Simulation summary

Formula  Space group  Case  Method  Remark  Result
wurtzite CoO(0001) with 5.7 bridging OH per nm² (a model of cobalt's native oxide)  -  HfCl4 adsorbed on a full inhibitor layer of butanethiol (bound by BuSH + OH* → C4H9S* + H2O; 5.7 per nm²), 1.40 nm² cell, gas at 10 Pa  transition-state theory on rev-vdW-DF2//r2SCAN+rVV10  not checked against measurements; this method nearly closes the oxide's gap; with estimated vibrations  log10 of the equilibrium fractional coverage by the intact molecule, ignoring reactions (250 °C) -10.8
P replacing one Se atom in isolated 1L pentagonal PdSe2  -  -  DFT-HSE06  such sites, shapes and spins missed their lab check  net spin moment (charge -1) 0.0 μB; distance from the P atom to its nearest neighbour, Se (charge -1) 2.31 Å; Bader charge of the P atom (charge -1) 0.10 e
one fluorine atom incorporated in delta-phase Ni2Si at the nickel lattice site 3.8 Å below the (100) surface terminated by nickel  -  lattice constants ordered b < a < c, fluorine displaced from the site upon relaxation  r2SCAN+rVV10 on rescaled rev-vdW-DF2 geometries  the same calculation in rev-vdW-DF2 missed its lab check on pure metals; the clean slab may be magnetic  substitution energy (F taken from gaseous HF minus ½ H2, Ni returned to ferromagnetic solid Ni) 2.73 eV
the gas-phase ion-pair formation e⁻ + MnMe → Mn⁺ + CH3⁻ + e⁻  -  -  r2SCAN-D4//ωB97X-D3(BJ)  not checked against measurements; a ground state's spin is unsure  thermochemical threshold energy at 0 K 8.75 eV
bare a-InGaZnO4  -  Cl atom (bonded to Mo, and to In of the surface) of intact adsorbed MoO2Cl2, 0.86 nm⁻² coverage  HSE06 ΔSCF on r2SCAN+rVV10 geometries  its lab check passed, but had no case like this; one small patch, and a learned potential made the glass; partly dissociated, with a bond stretched by over 18%; at best metastable, as a reacted form is lower  core-level Cl 2p3/2 binding energy (from the vacuum level of the adsorbate-free surface, calibrated to one measured line) 204.96 eV
Ni in place of one Si atom 4.9 Å below the Ni/Si-terminated NiSi(111) surface  -  axes b < a < c  BEEF-vdW on rescaled rev-vdW-DF2 geometries  the same calculation in rev-vdW-DF2 missed its lab check on pure metals  substitution energy (Ni taken from ferromagnetic solid Ni, Si returned to solid Si) 1.26 eV
substitutional Mg at the Ta site 1.3 Å below the Al-terminated Al3Ta(110) surface  -  -  BEEF-vdW on rescaled rev-vdW-DF2 geometries  the same calculation in rev-vdW-DF2 missed its lab check on pure metals  substitution energy (Mg taken from solid Mg, Ta returned to solid Ta) 1.26 eV; segregation energy (from the like site 4.0 Å deep, negative if this site is favored) -0.42 eV
breaking of the Hf-O bond in a cluster model of HfO2, Hf(OH)2F-OHf(OH)3, on reaction with OH⁻ in the aqueous phase  -  microsolvated by 3 additional H2O, c(etchant) = 1 mol/L, bond hydrolysis  ωB97M-V/SMD//B3LYP-D4  this method missed its lab check; includes the metal's uptake of water; the metal may hold too few waters; forms with a further bridge, which can be much lower, were left out  electronic energy of the reactant complex relative to the separated reactants -242.0 kJ/mol; electronic energy of the transition state relative to the separated reactants (Hf-O breaks) -188.4 kJ/mol; electronic energy of the product complex relative to the separated reactants -188.7 kJ/mol
clean Si(001)-(2×1) with one C atom in the nearest equivalent top-layer site not bonded to the reaction site  -  reaction SiH4(g) → SiH3* + H* (dissociative adsorption) at the two atoms of one dimer (bare Si and bare Si), 2.36 nm² slab cell  transition-state theory on r2SCAN+rVV10  this method missed its lab check on barriers  log10 of the rate of crossing the barrier in s⁻¹ (from the gas at 1 Torr, per free site, 400 °C) 3.9; log10 of the rate of crossing the barrier in s⁻¹ (from the gas at 1 Torr, per free site, 600 °C) 3.7; log10 of the rate of crossing the barrier in s⁻¹ (from the gas at 1 Torr, per free site, 800 °C) 3.6; log10 of the rate of crossing the barrier in s⁻¹ (from the gas at 1 Torr, per free site, 1000 °C) 3.6; log10 of the rate constant of crossing the barrier in s⁻¹ (from the adsorbed state, 400 °C) 10.7; log10 of the rate constant of crossing the barrier in s⁻¹ (from the adsorbed state, 600 °C) 10.9
gaseous FeCpH  -  name: (cyclopentadienyl)hydridoiron  ωB97M-V//ωB97X-D3(BJ)  -  Fe 3d share of the orbital emptied by vertical ionization 97 %; root-mean-square radius of the orbital emptied by vertical ionization 0.8 Å
HCl on C-type (bixbyite) In2O3(111) after fluorination to 3.4 bridging F per square nanometre  -  intact molecule, surface coverage 0.56 nm^-2  ωB97M-V//r2SCAN+rVV10  not checked against measurements; at best metastable, as a reacted form is lower in r2SCAN+rVV10  adsorption energy (negative if bound) -0.23 eV
β-Si3N4(0001) surface with 6.0 NH2 and 6.0 NH groups per nm²  -  B atom (in BClH2N; bonded to N and Cl, and to N of the surface) of the adsorbed product of the step N-BCl2* + NH3 → N-BCl(NH2)* + HCl (earlier: BCl3 binds at N-H and loses Cl as HCl), 0.67 nm⁻² coverage  PBEsol ΔSCF on r2SCAN+rVV10 geometries  not checked against measurements; the product may have lower forms  core-level B 1s binding-energy shift (relative to B bonded to 3 Cl in gaseous BCl3) -4.78 eV
SiC adsorbate on Rh(211)  -  -  r2SCAN+rVV10//rev-vdW-DF2  the same calculation in rev-vdW-DF2 missed its lab check; the slab's lower magnetic state isn't used  formation energy (against CH4(g), SiH4(g) and H2(g)) -0.59 eV
gas-phase dissociation SnMe3(SiMe3)⁺ → SnMe2(SiMe3) + CH3⁺  -  -  ωB97M-V//ωB97X-D3(BJ)  not checked against measurements  dissociation energy at 0 K 5.02 eV
vapor-phase conversion of Nb(CH3)3Cl2 and SiH2Cl2 into Nb(CH3)2Cl3 and SiH2ClCH3 by exchange of ligands  -  -  PBE0-D3(BJ)//ωB97X-D3(BJ)  not checked against measurements  activation enthalpy at 298 K (from separated reactants, singlet path) 133.9 kJ/mol
Cl-terminated Si(100)-(2×1), one Cl per dimer atom  -  etch step (*Ge)SiCl3 → *GeCl + SiCl2(g) (SiCl2 leaving; once the site has reacted with 2 Cl2; Ge in place of two of the site's Si neighbours), lateral cell area of 1.18 nm²  transition-state theory on HSE06-D3(BJ)//r2SCAN+rVV10  r2SCAN+rVV10 missed its lab check on barriers; includes the strain of a crowded layer  log10 of the rate constant of crossing the barrier in s⁻¹ (25 °C) -8.8; log10 of the rate constant of crossing the barrier in s⁻¹ (250 °C) 0.7; log10 of the rate constant of crossing the barrier in s⁻¹ (600 °C) 5.7
reaction Si(OH)3-OTi(OH)3 + HF (aqueous Si–O cleavage, Ti silicate cluster model)  -  3 additional explicit H₂O, etchant at 1 mol L⁻¹, associative reaction path  ωB97M-V/C-PCM//B3LYP-D4  this method missed its lab check; includes the metal's uptake of water; the metal may hold too few waters; forms with a further bridge, which can be much lower, were left out  Gibbs energy of the product complex relative to the separated reactants (25 °C) 6.4 kJ/mol
gas-phase reaction SiH2(NMe2)2 → SiH(NMe2)2 + H  -  -  a collision-limit estimate on r2SCAN-D4//PBE0-D3(BJ)  not checked against measurements  log10 of an upper bound on the high-pressure rate constant in s⁻¹ (200 °C) -23.0; log10 of an upper bound on the high-pressure rate constant in s⁻¹ (300 °C) -16.0; log10 of an upper bound on the high-pressure rate constant in s⁻¹ (400 °C) -11.0
aqueous cleavage of the Si-O bond of SiF3-OSO2OH (a cluster model of SiO2 in sulfuric acid) by water  -  associative mechanism, in pure water, 3 extra water molecules treated explicitly  PBE0-D3(BJ)/SMD//B3LYP-D4  this method missed its lab check  Gibbs energy of the product complex relative to the separated reactants (25 °C) -79.7 kJ/mol
O-terminated TiN(111) with 1 ML O on the sites of the next N layer and H on 1/3 of the O atoms  -  reaction O-H* + MoF6 → O-MoF5* + HF, lateral cell area: 0.93 nm²  optB88-vdW//r2SCAN+rVV10  not checked against measurements  reaction energy (from the separated reactants to the adsorbed products) -0.97 eV; reaction energy (from the separated reactants to the separated products) -0.94 eV; desorption energy of the gaseous product 0.03 eV
GaN:Sc (8.33 cat%), layered hexagonal structure with the layers fixed flat  -  in-plane lattice fixed to that of wurtzite (0001) at +2% biaxial strain, one Ga44Sc4N48 special quasirandom structure  r2SCAN+rVV10  -  mean Bader charge of Ga 1.70 e; mean Bader charge of Sc 1.90 e; mean Bader charge of N -1.72 e
ruthenium aluminide (RuAl)  No. 221  Fe replacing Ru (Fe_Ru)  DFT-PBEsol  -  local magnetic moment of the Fe defect atom along the cell's 2.26 μB
the gas-phase reaction TaF4Cl → TaF3Cl + F  -  -  a collision-limit estimate on CCSD(T)//PBE0-D3(BJ)  not checked against measurements  log10 of an upper bound on the high-pressure rate constant in s⁻¹ (200 °C) -45.3; log10 of an upper bound on the high-pressure rate constant in s⁻¹ (300 °C) -34.3; log10 of an upper bound on the high-pressure rate constant in s⁻¹ (400 °C) -26.6
gas-phase reaction Rh(MeCp)(CO)2 → Rh(MeCp)(CO) + CO  -  -  ωB97M-V//PBE0-D3(BJ)  not checked against measurements; a ground state's spin is unsure  bond dissociation enthalpy at 298 K 207.0 kJ/mol; Gibbs energy of reaction at 298 K and 1 bar 161 kJ/mol; Gibbs energy of reaction at 500 K and 1 bar 129 kJ/mol; Gibbs energy of reaction at 700 K and 1 bar 97 kJ/mol